Rb2CdF2Cl2 [I4/mmm], at 3 GPa
functional: DFT (r2SCAN)
remark: without LO-TO splitting
highest-frequency Γ mode without LO–TO splitting: 377 1/cm

Ga1 In6 Lu1 N8 [P3m1]
functional: PET-OMAD-S (machine-learned potential)
remark: without LO-TO splitting
highest-frequency Γ mode without LO–TO splitting: 625 1/cm

Al1 Ca1 Mg1 Zn1 [F-43m]
functional: DFT-PBEsol
remark: without LO-TO splitting
highest-frequency Γ mode without LO–TO splitting: 257 1/cm

Ba3Lu4O9 [R-3]
functional: DFT (r2SCAN)
remark: without LO-TO splitting
highest-frequency Γ mode without LO–TO splitting: 699 1/cm

In1 Ni2 Zn1 [P6_3/mmc]
functional: DFT-PBEsol
remark: without LO-TO splitting
highest-frequency Γ mode without LO–TO splitting: 251 1/cm

Au2 Ni1 Zn3 [P4/mmm]
functional: hybrid DFT (HSE06)
remark: without LO-TO splitting
highest-frequency Γ mode without LO–TO splitting: 202 1/cm

Pb5 Se7 [C2/m], on the lattice of Sn5Se7
functional: SevenNet-l3i5 (machine-learned potential)
remark: without LO-TO splitting
highest-frequency Γ mode without LO–TO splitting: 146 1/cm

Si1 Zn3 [P6_3/mmc]
functional: MACE-MPA-0 (machine-learned potential)
remark: without LO-TO splitting
highest-frequency Γ mode without LO–TO splitting: 223 1/cm